Simulation summary

| Compound | Case | Functional | Remark | ⁷¹Ga C_Q [MHz] |
|---|---|---|---|---|
| amorphous InGaZnO4 with a low mass density of 5.53 g cm⁻³ | Ga atom (bonded to 4 O at 1.83 to 1.85 Å), defect-free quenched configuration #3 | r²SCAN with semicore states | such values missed their lab check; a learned potential made the glass | -8.8 |